DFT results

monoclinic intermetallic Sr2AgAu3 in Cm / r2SCAN / average Sr Bader charge: 1.43 e / average Ag Bader charge: -0.37 e / average Au Bader charge: -0.83 e